Calculated properties

Calculations on NbFeCo4 (F-43m) with PET-OMat-S (machine-learned potential) yield a Hill-averaged shear modulus G_H of 64.86 GPa, a VRH Young's modulus of 172.8 GPa, a C11 of 246.2 GPa, a C12 of 133.4 GPa, a C44 of 71.22 GPa and a Poisson's ratio from the Hill-averaged bulk and shear moduli of 0.332.
Calculations on RuInSn (P4/nbm) (2/2 superlattice) with MACE-MPA-0 (machine-learned potential) yield a Hill-averaged shear modulus G_H of 50.24 GPa, a VRH Young's modulus of 128.5 GPa, a Poisson's ratio from the Hill-averaged bulk and shear moduli of 0.279, a v_L (polycrystal) of 4.271 km s⁻¹, an aggregate shear-wave velocity V_S of 2.364 km s⁻¹ and an elastic Debye temperature θ_D of 286.0 K.
Calculations on ordered InBr0.5Cl0.5 (P4/mmm) (1/1 superlattice) with PET-OMat-S (machine-learned potential) yield a Hill-averaged shear modulus G_H of 4.97 GPa, a VRH Young's modulus of 13.55 GPa and a Poisson's ratio from the Hill-averaged bulk and shear moduli of 0.362.
Calculations on Ta3FeNi (Cmmm) (1/1 superlattice) with PET-OMat-S (machine-learned potential) yield a Hill-averaged shear modulus G_H of 50.13 GPa, a VRH Young's modulus of 137.8 GPa, a Poisson's ratio from the Hill-averaged bulk and shear moduli of 0.374, a v_L (polycrystal) of 4.192 km s⁻¹, an aggregate shear-wave velocity V_S of 1.879 km s⁻¹ and an elastic Debye temperature θ_D of 253.8 K.
Calculations on Ta5Mn (Cmmm) with SevenNet-l3i5 (machine-learned potential) yield a Hill-averaged shear modulus G_H of 33.06 GPa, a VRH Young's modulus of 94.08 GPa, a maximum phonon frequency at Γ (simulation cell) of 215.8 cm^-1, a Poisson's ratio from the Hill-averaged bulk and shear moduli of 0.423, a v_L (polycrystal) of 4.001 km s⁻¹ and an aggregate shear-wave velocity V_S of 1.464 km s⁻¹.
With PET-OMat-S (machine-learned potential), we obtain for HfZrCN (P-6m2) (2/2 superlattice) a Hill-averaged shear modulus G_H of 149.1 GPa, a VRH Young's modulus of 365.8 GPa, a maximum phonon frequency at Γ (simulation cell) of 653.5 cm^-1, a Poisson's ratio from the Hill-averaged bulk and shear moduli of 0.227, a v_L (polycrystal) of 6.527 km s⁻¹ and an aggregate shear-wave velocity V_S of 3.881 km s⁻¹.
Calculations on Cd4MgHgSe4Te2 (Pmn21) (2 + 2 superlattice) with PET-MAD-S 1.6 (machine-learned potential) yield a Hill-averaged shear modulus G_H of 15.00 GPa, a VRH Young's modulus of 40.35 GPa, a Poisson's ratio from the Hill-averaged bulk and shear moduli of 0.345, a v_L (polycrystal) of 3.358 km s⁻¹, an aggregate shear-wave velocity V_S of 1.632 km s⁻¹ and an elastic Debye temperature θ_D of 174.5 K.
With DFT-LDA, we obtain for Pb2SeS (P4/mmm) (1 + 1 superlattice) a Hill-averaged shear modulus G_H of 33.79 GPa, a VRH Young's modulus of 85.70 GPa, a Poisson's ratio from the Hill-averaged bulk and shear moduli of 0.268, a v_L (polycrystal) of 3.582 km s⁻¹, an aggregate shear-wave velocity V_S of 2.016 km s⁻¹ and an elastic Debye temperature θ_D of 224.8 K.
Calculations on ordered Ta0.5Nb0.5Co4Cu (P-4m2) (1/1 superlattice) with MACE-MPA-0 (machine-learned potential) yield a Hill-averaged shear modulus G_H of 84.88 GPa, a VRH Young's modulus of 225.1 GPa, a Poisson's ratio from the Hill-averaged bulk and shear moduli of 0.326, a v_L (polycrystal) of 5.745 km s⁻¹, an aggregate shear-wave velocity V_S of 2.918 km s⁻¹ and an elastic Debye temperature θ_D of 424.0 K.
With PET-MAD-S 1.6 (machine-learned potential), we obtain for ordered AlAs0.5P0.5 (P-6m2) (3/3 superlattice) a Hill-averaged shear modulus G_H of 35.68 GPa, a VRH Young's modulus of 95.23 GPa, a Poisson's ratio from the Hill-averaged bulk and shear moduli of 0.335, a v_L (polycrystal) of 6.082 km s⁻¹, an aggregate shear-wave velocity V_S of 3.032 km s⁻¹ and an elastic Debye temperature θ_D of 393.1 K.
With MACE-MPA-0 (machine-learned potential), we obtain for ordered CoVSe1.5S1.5 (Pm) (1/1 superlattice) a Hill-averaged shear modulus G_H of 37.22 GPa, a VRH Young's modulus of 93.51 GPa, a maximum phonon frequency at Γ (simulation cell) of 336.2 cm^-1, a Poisson's ratio from the Hill-averaged bulk and shear moduli of 0.256, a v_L (polycrystal) of 4.572 km s⁻¹ and an aggregate shear-wave velocity V_S of 2.617 km s⁻¹.
Calculations on NaLiTiCrSe4 (P2) (2 + 2 superlattice) with MACE-MPA-0 (machine-learned potential) yield a Hill-averaged shear modulus G_H of 24.87 GPa, a VRH Young's modulus of 63.33 GPa, a Poisson's ratio from the Hill-averaged bulk and shear moduli of 0.273, a v_L (polycrystal) of 4.184 km s⁻¹, an aggregate shear-wave velocity V_S of 2.338 km s⁻¹ and an elastic Debye temperature θ_D of 283.9 K.
Calculations on BSiGeAs (P-4) (2 + 2 superlattice) with PET-MAD-S 1.6 (machine-learned potential) yield a Hill-averaged shear modulus G_H of 68.28 GPa, a VRH Young's modulus of 166.4 GPa, a Poisson's ratio from the Hill-averaged bulk and shear moduli of 0.219, a theoretical Vickers hardness (H_v, empirical model) of 10.31 GPa, a v_L (polycrystal) of 6.459 km s⁻¹ and an aggregate shear-wave velocity V_S of 3.876 km s⁻¹.
Calculations on ScSeF (P4/nmm) with PET-MAD-S 1.6 (machine-learned potential) yield a Hill-averaged shear modulus G_H of 44.71 GPa, a VRH Young's modulus of 117.4 GPa, a C11 of 157.9 GPa, a C12 of 99.43 GPa, a C13 of 70.40 GPa and a C33 of 148.9 GPa.
With PET-OMat-S (machine-learned potential), we obtain for NbFe2Pt (P4/mmm) a Hill-averaged shear modulus G_H of 75.78 GPa, a VRH Young's modulus of 181.1 GPa, a C11 of 173.9 GPa, a C12 of 107.1 GPa, a C13 of 58.09 GPa and a C33 of 126.7 GPa.
Calculations on TiNbIr2SiGe (P3m1) (1/1 superlattice) with PET-OMat-S (machine-learned potential) yield a Hill-averaged shear modulus G_H of 89.85 GPa, a VRH Young's modulus of 236.0 GPa, a maximum phonon frequency at Γ (simulation cell) of 335.2 cm^-1, a Poisson's ratio from the Hill-averaged bulk and shear moduli of 0.313, a v_L (polycrystal) of 5.373 km s⁻¹ and an aggregate shear-wave velocity V_S of 2.802 km s⁻¹.